First-principles data

| compound | symmetry | case | theory | remark | result |
|---|---|---|---|---|---|
| bare (1-102) surface of α-Al2O3 | - | C atom (bonded to 3 H and C) of intact adsorbed EtOH, surface coverage 0.82 nm⁻² | r²SCAN ΔSCF on r²SCAN+rVV10 geometries | not checked against measurements | C 1s chemical shift relative to C bonded to 3 H and C in gas-phase EtOH -0.17 eV; initial-state part of the C 1s shift (relative to C bonded to 3 H and C in gaseous EtOH) 1.10 eV; final-state (screening) part of the C 1s shift (relative to C bonded to 3 H and C in gaseous EtOH) -1.27 eV |
| baddeleyite (zirconium dioxide) | - | complex formed by substitutional niobium on the zirconium site and substitutional germanium on the zirconium site, charge 0, spin 1/2, about C1 symmetry, nucleus: Zr with 7 O at 2.05 to 2.28 Å, 3.65 Å from the atom with the most spin | DD-PBE0 on HSE06 geometries | hardly checked against measurements for such a metal; this charge is never the stable one; the isotropic part lacks core polarization | ⁹¹Zr anisotropic hyperfine coupling constant b (A∥ = a + 2b) -1.46 MHz |
| cubic TiRu | Pm-3m | iron diffusing by the vacancy mechanism, substitutional on the Ru site, paired with V_Ru | optB86b-vdW on r²SCAN geometries | - | m_Fe at the TS 0 μ_B |
| silicon (Si) | - | complex formed by substitutional tellurium and substitutional gold, charge +1, spin 1, about C3v symmetry, nucleus: Si with 4 Si at 2.32 to 2.36 Å, 3.69 Å from the atom with the most spin, mean of 3 alike | DD-PBE0 on HSE06 geometries | the ground state is unsure; the isotropic part lacks core polarization | isotropic hyperfine interaction with the ²⁹Si nucleus 2.52 MHz; axial component b of the ²⁹Si hyperfine tensor (A∥ = a + 2b) -0.55 MHz |
| orthorhombic disilicon dinitride oxide (Si2N2O) | Cmc2_1 | Ag(i) diffusion, path: the lowest for long-range travel along one line, charge +1 | GGA-PBEsol | not checked against measurements | migration barrier 0.63 eV; migration volume ΔV_m = ∂E_m/∂P 6.5 Å3; biaxial strain sensitivity of the activation energy for migration, (001) plane, tension positive -93 meV/%; strain sensitivity of the diffusion (migration) barrier, ∂E_m/∂ε, uniaxial stress along [100], tension positive 3 meV/% |
| C | Fd-3m | Sn on C's site next to a vacancy of C, charge +1, spin 1/2, about C2h symmetry, nucleus: C with 4 C at 1.54 to 1.55 Å, 2.41 Å from the atom with the most spin, mean of 2 alike | HSE | - | principal ¹³C hyperfine coupling constant of smallest magnitude 9.63 MHz; ¹³C hyperfine principal value A_2 (intermediate in magnitude) 9.80 MHz; largest-magnitude principal component of the carbon-13 HFC tensor 17.4 MHz; core contribution to A_iso(¹³C) -2.50 MHz |
| In-Ga-Zn oxide (amorphous, 2:1:1 metal atomic ratio) | - | In atom (bonded to 6 O; 3.32 Å from the defect) at an O vacancy with one H 2.6 Å away (charge -1; as H on metal; the missing O was bonded to 3 In; the metals nearest to the vacant site are In at 1.7 Å, In at 1.8 Å, In at 2.3 Å, In at 3.1 Å and Ga at 3.4 Å) | r²SCAN | not checked against measurements; a learned potential made the glass; it may ionize in a larger cell; metals trap two of the electrons, and in HSE06 such forms are almost never as stable as charge +1; without the cell's charged background, about 0.2 eV higher per unit of positive charge; with the core hole its sign may differ | initial-state contribution to the In 1s binding energy shift from the average over In atoms in the defect-free film -0.47 eV; initial-state chemical shift of the In 1s XPS binding energy from the same atom's defect-free value -0.10 eV |
| Zr(CH3C(CH2)CH3)F3* ⟶ ZrF3* + CH3C(CH2)CH3* over the Al termination of D023-type ZrAl3(110) | - | - | rev-vdW-DF2 | this method missed its lab check | transition-state energy relative to the adsorbed reactant 1.29 eV |